Simulation summary

compound & symmetry & system & expt. & functional & remark & result \\
\hline
cubic BAs & F-43m & interstitial B, in the growth that favours it most & - & r2SCAN with HSE06 band edges & further charges may be stable & E$_{form}$ at the VBM (q = +1) 4.60 eV; E$_{form}$ at the VBM (q = 0) 5.64 eV; E$_{form}$ at the VBM (q = -1) 6.87 eV \\
Np$_{3}$Ag$_{2}$NaS$_{8}$ & R3m & - & - & r2SCAN+rVV10 & - & main component V$_{zz}$ of the EFG tensor at Na 0.77 ×10²¹ V/m²; sodium electric field gradient (EFG) asymmetry parameter 0.12; magnitude of the Na quadrupole coupling constant 1.93 MHz; highest Na NQR frequency 0.966 MHz \\
Cs2KBP2 & C2/m & at 300 K & - & r2SCAN+rVV10 & - & heat-capacity-weighted anharmonic phonon linewidth as a percentage of frequency 4.9 \\
ZnO & P6$_{3}$mc & - & ZnO (phase not stated): band gap = 3.4 eV (bulk, experimental value) & GW (G0W0@r2SCAN) & - & calculated band-gap energy 2.99 eV \\
Pd$_{8}$Fe$_{2}$Te & C2/m & - & - & r2SCAN with spin–orbit coupling & - & magnetic anisotropy energy density 0.023 MJ/m³; MAE 0.012 meV per magnetic atom \\
SnLa$_{4}$P$_{2}$ & Cmcm & - & - & r2SCAN+rVV10 & - & formation energy per atom -1.35 eV per atom \\
BeS & P63mc & - & - & r2SCAN & signs depend on the cell's orientation & EO coefficient r33 0.29 pm/V; EO coefficient r13 -0.15 pm/V; EO coefficient r51 -0.14 pm/V \\
Cr$_{2}$C & Pnnm & - & - & r2SCAN with spin–orbit coupling & - & magnetic anisotropy energy density 0.21 MJ/m³; MAE 0.021 meV per magnetic atom \\
IrCo & C2/m & - & - & r2SCAN & - & magnitude of the Ir quadrupole coupling constant 23.4 MHz; highest Ir NQR frequency 11.8 MHz \\
I$\bar{4}$2d CdSnP$_{2}$(100)/Fm$\bar{3}$m PbS(100) interface & - & - & - & r2SCAN+rVV10 with HSE06 band edges & this method missed its lab check & hole barrier from CdSnP$_{2}$ into PbS -0.18 eV; electron barrier from PbS into CdSnP$_{2}$ 0.72 eV \\
NiPd3 & P63/mmc & - & - & r2SCAN with spin–orbit coupling & - & magnetic anisotropy energy density 1.03 MJ/m³; MAE 0.37 meV per magnetic atom; magnetocrystalline anisotropy field μ₀H_A 6.3 T; magnetic hardness parameter √(K/(μ₀M_s²)) 2.75; theoretical limit of the magnetic energy product (BH)_max 34 kJ/m³ \\
LaSi & Cmcm & - & - & r2SCAN & - & frequency-pressure slope of the highest phonon mode 7.3 cm-1/GPa; Grüneisen parameter γ$_{i}$ of the highest-wavenumber mode 1.52; lowest mode Grüneisen constant from 50 cm-1 upwards 0.7; elastic bulk modulus 65 GPa \\